Calculated properties

Ba4AgAu3As2P2 in Imm2 | PET-OMat-S (machine-learned potential) | aggregate shear-wave velocity V_S 1.986 km/s | Debye temperature from elastic wave velocities 218.1 K
Sn3Si6C in Imm2 | HSE06 | aggregate shear-wave velocity V_S 3.548 km/s | Debye temperature from elastic wave velocities 420.5 K
CsNa2SbSe3S in Cm | PET-OMat-S (machine-learned potential) | aggregate shear-wave velocity V_S 1.483 km/s | Debye temperature from elastic wave velocities 152.0 K
Cu5NiCo2 in I4/mmm | EAM (force field) | aggregate shear-wave velocity V_S 2.648 km/s | Debye temperature from elastic wave velocities 389.6 K
Cs2Ga2SeTe3 in C2 | PBEsol | aggregate shear-wave velocity V_S 1.380 km/s | Debye temperature from elastic wave velocities 137.9 K
YNiB2 in Amm2 | HSE06 | aggregate shear-wave velocity V_S 3.375 km/s | Debye temperature from elastic wave velocities 471.3 K
TiVCo2Bi2 in P-4m2 | PBEsol | aggregate shear-wave velocity V_S 2.144 km/s | Debye temperature from elastic wave velocities 277.1 K
CaMg5N2Bi2 in I4/mmm | PBEsol | aggregate shear-wave velocity V_S 3.181 km/s | Debye temperature from elastic wave velocities 399.8 K
ZrRhPdPt in Pmmm | BEEF-vdW | aggregate shear-wave velocity V_S 2.699 km/s | Debye temperature from elastic wave velocities 353.3 K
Ni4In7Sn in P-43m | MACE-MPA-0 (machine-learned potential) | aggregate shear-wave velocity V_S 2.132 km/s | Debye temperature from elastic wave velocities 259.6 K
MgZn2Se3 in Cm | PET-MAD-S 1.6 (machine-learned potential) | aggregate shear-wave velocity V_S 2.289 km/s | Debye temperature from elastic wave velocities 264.7 K
Mg5HgO6 in C2/m | PBEsol | aggregate shear-wave velocity V_S 3.768 km/s | Debye temperature from elastic wave velocities 574.1 K
Ba3Pt2AuAs3 in R32 | PBEsol | aggregate shear-wave velocity V_S 1.842 km/s | Debye temperature from elastic wave velocities 207.8 K
TaW3 in Immm | HSE06 | aggregate shear-wave velocity V_S 2.658 km/s | Debye temperature from elastic wave velocities 349.3 K
Rb2CaCd2Te4 in C2/m | PBEsol | aggregate shear-wave velocity V_S 1.531 km/s | Debye temperature from elastic wave velocities 154.8 K
Ta3NbMo3Pt in Pmmm | MACE-MPA-0 (machine-learned potential) | aggregate shear-wave velocity V_S 2.543 km/s | Debye temperature from elastic wave velocities 331.8 K